First-principles data

According to r²SCAN+D3(BJ), LiH3S2 (space group C2/m) has an average electron effective mass of 0.55 mₑ.
At the hybrid DFT (HSE06) level, a CaY2Se4(110) slab (space group Imma) (film 8.7 angstroms in thickness) shows a calculated direct band gap of 2.526 eV.
According to DFT (r2SCAN), La8SiSb5 (space group I-4) has an electronic density of states near the Fermi level (within about 0.4 eV) of 0.877 states/eV per atom.
At the LAK level, N substituting for Se in Sn4SeTe3 (space group P2/c) (1 in 4) (remark: doubtful: it includes the strain energy of another functional's geometry) shows an energy of substitution of 0.8 eV.
According to DFT (r2SCAN), a neutral As vacancy in a sheet of AsSe2 (30-atom cell) (remark: doubtful: the result may have an error that comes from the set-up or the analysis) has a mean radial shift ⟨Δr⟩ of the defect's first neighbours (negative if inward) of 0.324 Å.
At the PBEsol+D3 level, an ordered Mg0.5Zn0.5O(100) slab (space group Pna2_1) (film 5.7 angstroms in thickness) (remark: doubtful: it includes the strain energy of another functional's geometry) shows a surface energy σ of 1.6 J/m^2.
According to vdW-DF2, a neutral iridium-site vacancy (VIr) (5-fold site) in ThIr2Ge2 (space group P4/nmm) (40-atom host supercell, chemical potentials taken from the elemental phases) (remark: doubtful: it includes the strain energy of another functional's geometry) has a formation energy of 0.6 eV.
According to r²SCAN+D3(BJ)-ATM, W substituting for Al in chalcopyrite AgAlS2 (space group I-42d) (1 in 10) has a calculated max. energy gap near EF of 1.393 eV and a calculated occupied-unoccupied gap of 0.606 eV. As measured, undoped AgAlS2 (chalcopyrite, I-42d) has a band gap of 3.13 eV.
According to HSE06+D3(BJ), a sulfur atom occupying a tellurium lattice site (STe) in SbTeBr (space group P3m1) (1 of 9 replaced) has a calculated max. energy gap near EF of 1.309 eV and a calculated occupied-unoccupied gap of 1.309 eV.
At the DFT (LDA) level, HfTiGe (space group I4/mmm) shows an electronic density of states near the Fermi level (within about 0.2 eV) of 0.905 states/eV per atom.
According to DFT (LDA), an iodine atom occupying a selenium lattice site (ISe) in Y8SiSe3S4 (space group R-3m) (1 of 6 replaced) has an electronic density of states near the Fermi level (within about 0.4 eV) of 0.377 states/eV per atom.
At the DFT (r2SCAN) level, the (110) surface of Fe4PtPd2Ni3 (space group P4mm) (7.4 Å film) shows a vacuum work function of 4.6 eV.
According to BLYP, an IrPd2Zn5(100) slab (space group I4/mmm) (film 7.8 angstroms in thickness) has a vacuum work function of 3.8 eV.
According to DFT (LDA), a MgLaNi2As2(11-20) slab (space group P-3m1) (film 8.2 angstroms in thickness) has an electronic density of states near the Fermi level (within about 0.2 eV) of 0.649 states/eV per atom.
At the MS1 level, Fe8InGaAl6 (space group Fmmm) (remark: doubtful: it includes the strain energy of another functional's geometry) shows an enthalpy of mixing ΔH_mix from the Pmmm end members Fe4GaAl3 and Fe4InAl3 of 9.597 meV/atom.
At the hybrid DFT (HSE06) level, the (101) surface of TiV5Mn4 (space group P4/mmm) (11.2 Å film) shows an electronic density of states near the Fermi level (within about 0.2 eV) of 0.475 states/eV per atom.
According to PBEsol+DMFT, a thin (100)-oriented layer of CaFeC (thickness t ≈ 12 Å (ordered-cell indices)) has a maximum dynamically screened moment of a d shell in the paramagnetic state of 0.276 μ_B, a largest instantaneous d-shell magnetic moment of 1.755 μ_B and a ratio of the quasiparticle effective mass to the band mass of 1.190.
At the EAM (force field) level, Ta8Pt (space group I4/mmm) shows a lowest optical phonon frequency at Γ (imaginary shown as negative) of 60.55 cm⁻¹.
According to DFT (r2SCAN), Ta3Nb4 (space group I4/mmm) has an electronic density of states near the Fermi level (within about 0.4 eV) of 1.342 states/eV per atom.
At the r²SCAN+rVV10 level, neutral copper in an interstitial position (Cu_i) in Cs2SrMgBi2 (space group P-4m2) (24-atom host supercell, chemical potentials taken from the elemental phases) shows a formation energy of 1.8 eV.
At the DFT (r2SCAN) level, a neutral iron-site vacancy (VFe) in CaFe2Ni3 (space group P6/mmm) (36-atom host supercell, chemical potentials taken from the elemental phases) shows a formation energy of 1.2 eV.
According to DFT-PBEsol, FrK2CrO4 (space group I-42m) has a lowest optical phonon frequency at Γ (imaginary shown as negative) of 58.94 cm⁻¹.
According to MS-PBEl, a lutetium atom occupying a platinum lattice site (LuPt) (site 1 of 3) in PtS (space group P4_2/m) (1 of 16 replaced) (remark: doubtful: it includes the strain energy of another functional's geometry) has an energy of substitution of -2.6 eV.
According to DFT (r2SCAN), a thin (110)-oriented layer of GdPtSi (roughly 7 Å in thickness, outermost Pt sites occupied by Pd) has a magnetization M of 2.4 μB/atom.
According to DFT (r2SCAN), Cd3ZnSTe3 (space group R3m) has a formation enthalpy of -0.6 eV atom⁻¹.
According to MS-B86bl, the (100) surface of BaCu2Sb2 (space group P4/nmm) (9.3 Å film) has a calculated energy band gap of 0.0 eV.
At the hybrid DFT (HSE06) level, a neutral scandium-on-ruthenium antisite defect (ScRu) (site 2 of 3) in Sc6Ru5Ge (space group Immm) (24-atom host supercell, chemical potentials taken from the elemental phases) (remark: doubtful: it includes the strain energy of another functional's geometry) shows a formation energy of 2.0 eV.
At the WC level, a selenium atom occupying a chlorine lattice site (SeCl) (site 2 of 2) in ordered CsCl0.75Br0.25 (space group Cmmm) (1 of 12 replaced) shows a net spin magnetisation per cell of 1 μ_B and a maximum site-projected spin moment of 0.923 μ_B.
According to DFT (r2SCAN), a TaNbGe(001) slab (space group Pnma) (film 4.2 angstroms in thickness) has a vacuum work function of 4.5 eV.
At the DFT-PBEsol level, Ta2Co3Cu3 (space group Cm) shows a formation enthalpy of -0.1 eV atom⁻¹.
According to rMS-RPBEl, a TiAlN(100) slab (space group I-4m2) (film 8.3 angstroms in thickness) has an electronic density of states near the Fermi level (within about 0.2 eV) of 0.579 states/eV per atom.
According to DFT-PBEsol, a Pd3Ag4(010) slab (space group Immm) (film 5.9 angstroms in thickness) has an electronic density of states near the Fermi level (within about 0.2 eV) of 0.629 states/eV per atom.